compound; system; method; remark; activation energy Ea measured from the adsorbed state [eV]; TS energy relative to isolated reactants [eV]; reverse activation energy relative to the adsorbed products [eV]; overall ΔE‡ including the desorption step (greatest rise from any state to any that follows it) [eV]
β-Si3N4(0001) with 6.0 NH2 and 6.0 NH per nm²; "reaction N-Si(SiCl3)(NH2)2* + NH3 → N-Si(NH2)3* + SiHCl3 (co-reactant's ligand exchange; following N-H* + Si2Cl6 → N-Si(SiCl3)Cl2* + HCl and then N-Si(SiCl3)Cl2* + NH3 → N-Si(SiCl3)Cl(NH2)* + HCl and then N-Si(SiCl3)Cl(NH2)* + NH3 → N-Si(SiCl3)(NH2)2* + HCl; the grafted Si is bonded to one NH of the surface; SiCl3 = trichlorosilyl), 1.50 nm² cell"; RPBE//r2SCAN+rVV10; r2SCAN+rVV10 missed its lab check on barriers; 0.87; 0.81; 0.92; 0.87